Formula & Space group & Theory & Remark & Result \\
\hline
Cs$_{2}$AgCoCl$_{6}$ & P$\bar{3}$m1 & GGA-PBEsol & doubtful & mean clamped-ion dielectric constant 3.557; directionally averaged long-wavelength refractive index 1.886 \\
Fe$_{2}$Ga & P$\bar{3}$m1 & GGA-PBEsol & - & DOS within ~0.2 eV of E$_{F}$ 0.548 states/eV per atom; mean Fermi velocity ⟨v$_{F}$⟩ 4.691 10⁵ m/s; spin polarisation of the electronic states near the Fermi level -29.34 %; G$_{VRH}$ 61.71 GPa; E$_{VRH}$ 165.9 GPa; elastic constant C$_{11}$ 318.3 GPa \\